Simulation summary

With PBE+D3(BJ), we obtain for TiAsCl in P3m1, No. 156 (-1% biaxial strain in the (0001) plane) an energy difference ΔE with respect to the unstrained lattice of 1.909 meV/atom and an average in-plane normal stress (+ tensile, − compressive) of -1.298 GPa.
Calculations on Pt2AgCu5 in Cmmm (+1.5% biaxial strain in the (010) plane, other dimensions held) with PBE yield an energy difference ΔE with respect to the unstrained lattice of 6.395 meV/atom and an average in-plane normal stress (+ tensile, − compressive) of 4.774 GPa.
Calculations on CdZn4S4Te in R3m (+2% biaxial strain in the (0001) plane) with PBE yield an energy difference ΔE with respect to the unstrained lattice of 5.741 meV/atom and an average in-plane normal stress (+ tensile, − compressive) of 2.107 GPa.
Calculations on ZnPb3O4 in P4mm (+1% uniaxial strain along [100], other dimensions held) with PET-OMAD-S+D3(BJ) (machine-learned potential) yield an energy difference ΔE with respect to the unstrained lattice of 0.528 meV/atom and a tension-positive uniaxial stress of 0.980 GPa.
With PBEsol, we obtain for Pt3Zn3Sn2 in Pmm2, No. 25 (+2% biaxial strain in the (010) plane) (remark: doubtful) an energy difference ΔE with respect to the unstrained lattice of 7.058 meV/atom.
With PET-MAD-S 1.6 (machine-learned potential), we obtain for V2O3 in R-3m, No. 166 (+0.8% biaxial strain in the (0001) plane) an energy difference ΔE with respect to the unstrained lattice of 2.207 meV/atom and an average in-plane normal stress (+ tensile, − compressive) of 2.520 GPa.
Calculations on rutile-type ZrO2 in P4_2/mnm, No. 136 (+2.4% biaxial strain in the (100) plane) with rigid-ion Morse (force field) yield an energy difference ΔE with respect to the unstrained lattice of 14.06 meV/atom and an average in-plane normal stress (+ tensile, − compressive) of 7.241 GPa.
Calculations on cubic KNbO3 (+2% biaxial strain in the (001) plane) with PBE yield an energy difference ΔE with respect to the unstrained lattice of 12.38 meV/atom and an average in-plane normal stress (+ tensile, − compressive) of 7.571 GPa.